{"compound": "PdZn₂", "space_group": "#225", "system": "in the PdAl₂ lattice", "method": "HSE06 hybrid DFT", "calculated band gap [eV]": 0.0}
{"compound": "NbSnS2Se2", "space_group": "P-3m1", "method": "HSE06 hybrid DFT", "calculated band gap [eV]": 0.0}